Computed values

1. InAl2P3 in Pmm2, No. 25, -3.6% biaxial strain in the (010) plane: MACE-MPA-0 (machine-learned potential) volume per atom 21.6 Å^3/atom